At the PBEsol, harmonic level, CoSc (Pm-3m, #221) shows a PBEsol frequency of the lowest zone-center optical mode (imaginary given as negative) of 222 cm^-1, a PBEsol maximum zone-center phonon frequency without the nonanalytic term of 222 cm^-1, a PBEsol-calculated frequency of the lowest-lying cell-doubling phonon (negative for an unstable mode) of 140 cm^-1, a most negative phonon frequency (PBEsol, 0 if no imaginary modes) of 0 cm^-1, a maximum phonon frequency (PBEsol) of 324 cm^-1 and a PBEsol mean phonon frequency ⟨ω⟩ of 195 cm^-1.